When platinum substituting for palladium (13-fold site) in tetragonal La2Rh2Pd4B [P4/mmm] (substituted fraction x = 1/16) is calculated with DFT-PBEsol (remark: doubtful), the electronic density of states near the Fermi level (within about 0.4 eV) is 0.229 states/eV per atom.